crystal & space group & theory & electron band mass [mₑ] \\
\hline
rhombohedral FrCrTe2 & #160 & r²SCAN+rVV10 & 1.20 \\
Hf$_{2}$N$_{2}$Te & Immm, no. 71 & r²SCAN & 0.46 \\
BaBi$_{2}$O$_{4}$ & R$\bar{3}$m, no. 166 & r²SCAN+rVV10 & 1.90 \\
Na2PtBr4 & I4/mmm & r²SCAN+rVV10 & 0.65 \\
Br$_{6}$Li$_{2}$Pd & P$\bar{3}$1m, no. 162 & r²SCAN+rVV10 & 2.80 \\
spinel zinc gallate & Fd$\bar{3}$m, no. 227 & r²SCAN & 0.27 \\
Cu3InTiTe4 & P21/m & r²SCAN+rVV10 & 0.63 \\
Br$_{3}$ClZr$_{2}$ & Pmn2$_{1}$, no. 31 & r²SCAN+rVV10 & 1.00 \\